Compound; Symmetry; System; Functional; Longitudinal modulus, as AMSET was given it [GPa]
Ga1 H1 K1 Sb1; P3m1, no. 156; temperature: 600, bands: hse06, carriers: electrons, doping: 19; strained cells' stresses (r²SCAN); 54